First-principles data

We ran ωB97X-D3(BJ) on gaseous GaCl2(NC4H8)⁻ (doublet, anion of: dichloro(pyrrolidino)gallium) and found that its q$_{Hirshfeld}$(Ga) is 0.17 e, its q$_{Hirshfeld}$ per Cl atom is -0.39 e, its Hirshfeld charge on the pyrrolidino ligand is -0.38 e, its Hirshfeld atomic spin population of gallium is 0.67, its Hirshfeld spin population ρ$_{spin}$ of each Cl is 0.09 and its Hirshfeld spin population on the pyrrolidino ligand is 0.14.
When gaseous GaF2Br (name: bromodifluorogallium) is calculated with ωB97X-D3(BJ), the q$_{Hirshfeld}$(Ga) is 0.68 e, the q$_{Hirshfeld}$ per F atom is -0.29 e and the q$_{Hirshfeld}$(Br) is -0.11 e.
When gaseous GaI3 (name: gallium triiodide) is calculated with ωB97X-D3(BJ), the q$_{Hirshfeld}$(Ga) is 0.32 e and the q$_{Hirshfeld}$ per I atom is -0.11 e.
When gaseous GaH3(NHMe2)⁺ (doublet, in loosely held pieces, cation of: (dimethylamine)trihydridogallium) is calculated with ωB97X-D3(BJ), the q$_{Hirshfeld}$(Ga) is 0.38 e and the Hirshfeld atomic spin population of gallium is 0.77.
We ran ωB97X-D3(BJ) on gaseous GaMe(nBu) (name: butyl(methyl)gallium) and found that its q$_{Hirshfeld}$(Ga) is 0.27 e, its net Hirshfeld charge on the Me ligand is -0.17 e, its Hirshfeld charge on the butyl ligand is -0.10 e, its Hirshfeld atomic spin population of gallium is 0.72, its Hirshfeld spin population on the methyl ligand is 0.12 and its Hirshfeld spin population on the butyl ligand is 0.15.
We ran ωB97X-D3(BJ) on gaseous GaH2(NEt2) (name: (diethylamido)dihydridogallium) and found that its q$_{Hirshfeld}$(Ga) is 0.40 e, its Hirshfeld partial charge of each terminal H ligand at the Ga center is -0.13 e and its Hirshfeld charge on the NEt2 ligand is -0.15 e.
We ran ωB97X-D3(BJ) on gaseous Ga(MeCp)Me2⁺ (doublet, cation of: dimethyl(methylcyclopentadienyl)gallium) and found that its q$_{Hirshfeld}$(Ga) is 0.60 e, its q$_{Hirshfeld}$(MeCp) is 0.52 e, its sum of Hirshfeld atomic charges within each CH3 ligand is -0.05 e, its Hirshfeld atomic spin population of gallium is 0.02, its Hirshfeld spin population on the MeCp ligand is 0.97 and its Hirshfeld fragment spin population per methyl ligand is 0.
We ran ωB97X-D3(BJ) on gaseous Ga(vinyl)3⁻ (doublet, anion of: trivinylgallium) and found that its q$_{Hirshfeld}$(Ga) is 0.15 e, its Hirshfeld charge on each vinyl ligand is -0.39 e, its Hirshfeld atomic spin population of gallium is 0.61 and its Hirshfeld spin population on each vinyl ligand is 0.13.
We ran ωB97X-D3(BJ) on gaseous GaCl3(SMe2)⁺ (doublet, in loosely held pieces, cation of: trichloro(dimethyl sulfide)gallium) and found that its q$_{Hirshfeld}$(Ga) is 0.56 e, its algebraically smallest Hirshfeld charge of an individual chlorine atom is -0.14 e, its maximum Hirshfeld partial charge among the Cl atoms is -0.10 e, its Hirshfeld atomic spin population of gallium is 0.01, its lowest spin population on an individual chlorine atom from Hirshfeld analysis is 0.00 and its maximum Hirshfeld spin population ρ$_s$(Cl) is 0.12.
When gaseous GaMe(nBu)⁻ (singlet, anion of: butyl(methyl)gallium) is calculated with ωB97X-D3(BJ), the q$_{Hirshfeld}$(Ga) is -0.18 e, the net Hirshfeld charge on the Me ligand is -0.39 e and the Hirshfeld charge on the butyl ligand is -0.44 e.
When gaseous GaCl2(NMe3)⁺ (singlet, cation of: dichloro(trimethylamine)gallium) is calculated with ωB97X-D3(BJ), the q$_{Hirshfeld}$(Ga) is 0.61 e, the q$_{Hirshfeld}$ per Cl atom is -0.09 e and the Hirshfeld charge on the trimethylamine ligand is 0.57 e.
When gaseous GaI2⁻ (singlet, anion of: gallium diiodide) is calculated with ωB97X-D3(BJ), the q$_{Hirshfeld}$(Ga) is -0.05 e and the q$_{Hirshfeld}$ per I atom is -0.47 e.